Simulation summary

When a Cl atom (in Cl2MoO; bonded to Mo; accepting an H bond from O) of the adsorbed product of the step O-MoOCl3* + H → O-MoOCl2* + HCl (earlier: MoOCl4 binds at O-H and loses Cl as HCl) on α-cristobalite SiO2(101) surface with 4.9 single silanol groups per nm² (θ = 0.61 nm⁻²) is calculated with r²SCAN on r²SCAN+rVV10 geometries (remark: the product may have lower forms), the ground-state Bader charge of Cl is -0.54 e, the final-state partial charge on Cl from Bader analysis, including the charge of the core hole is 0.09 e and the screening electrons gained by the adsorbate with the core hole (Bader count, which overstates charge transfer) is 0.19.

When a Cl atom (in CH3Cl2Si; bonded to Si, and to Al of the surface) of reacted SiMeCl3 (split into CH3Cl2Si (on Al and O) and Cl (on Al)) on pristine (0001) facet of α-phase Al2O3 (θ = 0.73 nm⁻²) is calculated with r²SCAN on r²SCAN+rVV10 geometries (remark: other products may be lower), the ground-state Bader charge of Cl is -0.77 e, the final-state partial charge on Cl from Bader analysis, including the charge of the core hole is -0.02 e and the screening electrons gained by the adsorbate with the core hole (Bader count, which overstates charge transfer) is 0.15.

We ran r²SCAN on r²SCAN+rVV10 geometries on a Cl atom (in Cl3Hf; bonded to Hf) of the adsorbed product of the step HfCl4 → HfCl3* + Cl* on clean monoclinic HfO2(-111) slab (θ = 0.76 nm⁻²) (remark: the product may have lower forms) and found that its ground-state Bader charge of Cl is -0.59 e, its final-state partial charge on Cl from Bader analysis, including the charge of the core hole is 0.12 e and its screening electrons gained by the adsorbate with the core hole (Bader count, which overstates charge transfer) is 0.23.

We ran r²SCAN on r²SCAN+rVV10 geometries on a Cl atom (in Cl3Hf; bonded to Hf; accepting an H bond from N; one of 3 alike) of the adsorbed product of the step N-H* + HfCl4 → N-HfCl3* + HCl on AlN (10-10) face with all top aluminum sites singly occupied by NH2 and all top nitrogen sites singly occupied by hydrogen (θ = 1.08 nm⁻²) (remark: the product may have lower forms) and found that its ground-state Bader charge of Cl is -0.70 e, its final-state partial charge on Cl from Bader analysis, including the charge of the core hole is 0.04 e, its screening electrons gained by the adsorbate with the core hole (Bader count, which overstates charge transfer) is 0.18 and its initial-state Cl 2p3/2 CLS range over like atoms (max − min) is 0.27 eV.

When a Cl atom (bonded to Mo, and to 2 Ru of the surface; one of 2 alike) of intact adsorbed MoO2Cl2 on clean Ru(0001) surface (θ = 0.99 nm⁻²) is calculated with r²SCAN on r²SCAN+rVV10 geometries (remark: partly dissociated, with a bond stretched by over 18%; at best metastable, as a reacted form is lower), the ground-state Bader charge of Cl is -0.55 e, the final-state partial charge on Cl from Bader analysis, including the charge of the core hole is -0.05 e and the screening electrons gained by the adsorbate with the core hole (Bader count, which overstates charge transfer) is 0.63.

When a Cl atom (in Cl2Ti; bonded to Ti) of reacted TiCl4 (split into Cl2Ti (on Mo and O) and 2 × Cl (on Mo)) on Mo(110)-(2×1) with 0.5 ML of O in threefold hollow sites (θ = 0.89 nm⁻²) is calculated with r²SCAN on r²SCAN+rVV10 geometries (remark: other products may be lower), the ground-state Bader charge of Cl is -0.57 e, the final-state partial charge on Cl from Bader analysis, including the charge of the core hole is 0.04 e and the screening electrons gained by the adsorbate with the core hole (Bader count, which overstates charge transfer) is 0.73.

We ran r²SCAN on r²SCAN+rVV10 geometries on a Cl atom (in Cl2P; bonded to P, and to Ni of the surface) of reacted PCl3 (split into Cl2P (on Ni and Si) and Cl (on Si)) on clean NiSi(010) (Pnma setting, b the shortest axis) (θ = 0.89 nm⁻²) (remark: the thin slab distorts; the surface is metastable, as it has a lower form; other products may be lower) and found that its ground-state Bader charge of Cl is -0.50 e, its final-state partial charge on Cl from Bader analysis, including the charge of the core hole is 0.00 e and its screening electrons gained by the adsorbate with the core hole (Bader count, which overstates charge transfer) is 0.74.

We ran r²SCAN on r²SCAN+rVV10 geometries on a Cl atom (bonded to Zr, and to Cu of the surface; one of 4 alike) of intact adsorbed ZrCl4 on clean Cu(111) surface (θ = 1.14 nm⁻²) and found that its ground-state Bader charge of Cl is -0.63 e, its final-state partial charge on Cl from Bader analysis, including the charge of the core hole is -0.03 e and its screening electrons gained by the adsorbate with the core hole (Bader count, which overstates charge transfer) is 0.62.